The reaction O-H* + HfCl4 → O-HfCl3* + HCl (first ligand exchange) on α-quartz SiO2(10-10) with 7.6 vicinal silanols per nm² (1.31 nm² cell) was studied in transition-state theory on ωB97M-V//r2SCAN+rVV10 (remark: r2SCAN+rVV10 missed its lab check on barriers; a lower path may exist), where its log10 of the number of barrier crossings per second per free site from the gas at 1 Torr, 400 °C equals 4.3, its log10 of the surface reaction rate constant in s⁻¹, starting from the adsorbed state, at 100 °C equals 4.9, its log10 of the surface reaction rate constant in s⁻¹, starting from the adsorbed state, at 200 °C equals 6.7, its log10 of the surface reaction rate constant in s⁻¹, starting from the adsorbed state, at 300 °C equals 7.9 and its log10 of the surface reaction rate constant in s⁻¹, starting from the adsorbed state, at 400 °C equals 8.8.